Calculations on LiBaMnO3 (Cmcm) with r2SCAN+U yield a rms displacement along one axis at 298 K (Li) of 0.114 Å, a rms displacement along one axis at 298 K (Ba) of 0.096 Å, a rms displacement along one axis at 298 K (Mn) of 0.070 Å and a rms displacement along one axis at 298 K (O) of 0.102 Å.
Calculations on CuZrTiO5 (No. 19) (at 300 K) with r2SCAN yield a lattice thermal conductivity (a) of 4.0 W/(m K), a lattice thermal conductivity (b) of 3.9 W/(m K) and a lattice thermal conductivity (c) of 2.6 W/(m K).
Calculations on NaLiTe (No. 62) (at 300 K) with r2SCAN+rVV10 yield a lattice thermal conductivity within one 100 nm grain (a) of 1.6 W/(m K), a lattice thermal conductivity within one 100 nm grain (b) of 1.9 W/(m K) and a lattice thermal conductivity within one 100 nm grain (c) of 1.6 W/(m K).
With HSE06 with spin–orbit coupling, we obtain for hole carriers in Tl2SiSe3 (No. 2) a highest power factor over relaxation time (300 K) of 10 ×10¹⁰ W/(m K² s), a highest power factor over relaxation time (600 K) of 27 ×10¹⁰ W/(m K² s) and a highest power factor over relaxation time (900 K) of 41 ×10¹⁰ W/(m K² s).
With r2SCAN with spin–orbit coupling, we obtain for conduction-band electrons in CaAl2Si2 (No. 164) (remark: The undoped crystal's own electrons and holes change the coefficient by 10 μV/K or more up to 10²⁰ per cm³ at 300 K, up to 10²⁰ at 600 K and up to 10²¹ at 900 K, and the second set's often at heavier doping and lower temperature too. Those values hang on the overlap, and on giving electrons and holes the same relaxation time. r2SCAN can close a real gap. HSE06 gives these bands no gap) a Seebeck coefficient at 300 K (doping 1e+18 per cm³) of -25 μV/K, a Seebeck coefficient at 300 K (doping 1e+19 per cm³) of -26 μV/K, a Seebeck coefficient at 300 K (doping 1e+20 per cm³) of -30 μV/K and a Seebeck coefficient at 300 K (doping 1e+21 per cm³) of -28 μV/K.
With r2SCAN+U, we obtain for Ba3Mn2ZrO9 (No. 194) (at 600 K) a cubic forces at classical thermal displacements percent of harmonic of 19, a four phonon percent of heat carrying phonons scattering of 9 and a tunnelling percent of conductivity of 19.
Calculations on electrons in LaCuOTe (P4/nmm) with r2SCAN with spin–orbit coupling yield a highest power factor over relaxation time (300 K) of 11 ×10¹⁰ W/(m K² s), a highest power factor over relaxation time (600 K) of 28 ×10¹⁰ W/(m K² s) and a highest power factor over relaxation time (900 K) of 42 ×10¹⁰ W/(m K² s).
With r2SCAN+rVV10, we obtain for Ba2InGaS5 (Cmc21) (at 300 K) a median speed (heat carriers along the best direction) of 1.5 km/s and a median lifetime (heat carriers along the best direction) of 2.5 ps.